{"compound": "BaLaAu₂Zn₂", "space_group": "P3̄m1", "method": "MACE-MPA-0 (machine-learned potential)", "elastic stiffness constant C44 [GPa]": 19.35, "Poisson's ratio (Hill)": 0.323}